{"compound": "Cd2Pb8Se3STe6", "space_group": "Pm", "method": "SCAN0", "remark": "doubtful: the cells may differ in a second way, such as a distortion that only some of them made, so their differences needn't come from the stated change", "computed band gap [eV]": 1.8}
{"compound": "rhombohedral CrO2V", "space_group": "R-3m", "system": "fixed VMoO2 cell", "method": "SOGGA", "computed band gap [eV]": 0.0}
{"compound": "trigonal Hf3SSe2Te3", "space_group": "P3m1", "system": "+1.6% (0001) biaxial strain, out-of-plane dimension fixed", "method": "HSE06 hybrid DFT", "computed band gap [eV]": 0.0}
{"compound": "LaNiO2", "space_group": "P4/mmm", "system": "at 15 GPa", "method": "HSE06 hybrid DFT", "computed band gap [eV]": 0.0}
{"compound": "trigonal Cl6Hf2Li", "space_group": "P-31m", "system": "at a pressure of 0.5 GPa", "method": "DFT (PBEsol)", "computed band gap [eV]": 0.0}
{"compound": "hexagonal Mo3Se8Ta", "space_group": "P-6m2", "system": "(0001) plane strained biaxially by -1.6%", "method": "r²SCAN+rVV10", "computed band gap [eV]": 0.0}
{"compound": "monoclinic Au2CuLa2Pt3", "space_group": "Cm", "system": "(001) plane strained biaxially by +1.2%", "method": "DFT (PBEsol)", "computed band gap [eV]": 0.0}
{"compound": "rhombohedral Mg5SSeTe3", "space_group": "R3m", "system": "uniaxial strain ∥ [1-100]: -2.4%", "method": "HSE06 hybrid DFT", "computed band gap [eV]": 2.4}